The (100) surface plane of HfTiCu3 intermetallic [P4/nmm] (7.9-Å-thick slab) was studied in LDA, where its DOS within ~0.2 eV of EF equals 0.793 states/eV per atom.